Simulation summary

1. 4H-SiC, Zn on the C site (ZnC), 4H polytype, neutral defect on the hexagonal C site with 2 unpaired electrons, orientational average: PBEsol (partly with r2SCAN force constants) + T-matrix and Boltzmann transport (remark: the same calculation in r2SCAN missed its lab check; leaves out scattering by the defect's spin or reorientation; may not be converged in the phonon mesh; from a small supercell, whose images affect the defect strongly; sensitive to a small gap between the defect's levels) critical defect concentration for a 10% drop in κL at room temperature 8.7e+17 cm^-3, critical defect concentration for a 50% drop in κL at room temperature 2e+19 cm^-3